Calculated properties

| compound | case | method | remark | result |
|---|---|---|---|---|
| amorphous Ga-Zn-O with Ga:Zn = 5:1 | Ga atom (bonded to 5 O at 1.82 to 2.04 Å), defect-free, quenched sample 3 | HSE06 on r²SCAN geometries | such values missed their lab check; a learned potential made the glass | C_Q (e²qQ/h) of ⁷¹Ga -16.3 MHz |
| amorphous In-Ga-O with In:Ga = 1:5 | Ga atom (bonded to 4 O at 1.83 to 1.86 Å) (the highest in coupling of 3 such), defect-free, quenched sample 3 | r2SCAN meta-GGA | such values missed their lab check; a learned potential made the glass | C_Q (e²qQ/h) of ⁷¹Ga 13.9 MHz; EFG tensor asymmetry 0.38 |
| amorphous-phase Ga₂O₃ | Ga atom (bonded to 5 O; 3.08 Å from the defect) at interstitial H (charge -1; as H on metal; nearest metals Ga at 1.6 Å, Ga at 2.3 Å, Ga at 3.0 Å, Ga at 3.1 Å and Ga at 3.2 Å) | LAK on r²SCAN geometries | such values missed their lab check; a learned potential made the glass; usually not the lowest form at this charge | C_Q (e²qQ/h) of ⁷¹Ga 18.5 MHz |